With transition-state theory on RPBE with rev-vdW-DF2's prefactor, we obtain for a single Ge adatom on bare cubic TaN(100), distorted (remark: the same calculation in r2SCAN+rVV10 missed its lab check on barriers; a soft, vacancy-free slab, unlike the real crystal) a rate constant k_hop(25 °C) per path, easiest direction of 0.014 s⁻¹, a rate constant k_hop(100 °C) per path, easiest direction of 9.9 s⁻¹, a rate constant k_hop(250 °C) per path, easiest direction of 18000 s⁻¹ and a rate constant k_hop(400 °C) per path, easiest direction of 1.2e+06 s⁻¹.

Calculations on the reaction Ru(PhEt)(chd)* → Ru(chd)* + PhEt* on Ru(10-11) (PhEt: ethylbenzene, chd: 1,3-cyclohexadiene) with harmonic transition-state theory on RPBE//rev-vdW-DF2 (remark: an adsorbate's ring lies on the surface, and has nearly left its metal; the path may rise further; only an estimate, as no saddle converged) yield a log10 of the reverse rate constant in s⁻¹ at 300 °C, per site at unit coverages of -14.3.